Calculated properties

low-cristobalite gallium(III) phosphate by r2SCAN => elastic stiffness constant C44 42.7 GPa, elastic stiffness constant C55 45.1 GPa, elastic stiffness constant C66 23.2 GPa